Q: What does r2SCAN give for Pt3CuZn6 (space group P21/m)?
A: The copper electric field gradient (V_zz) is -2.40 ×10²¹ V/m², the η_Q(Cu) is 0.18, the magnitude of e²qQ/h at the Cu site is 12.8 MHz and the highest NQR transition frequency for Cu is 6.42 MHz.